DFT results

According to r2SCAN, Cu (Fm-3m) (in shear on (001) along [110], other stresses relaxed) (remark: past the first instability in r2SCAN) has a distance between the Cu-Cu neighbours that the load stretches most (at 14% shear strain) of 2.696 Å.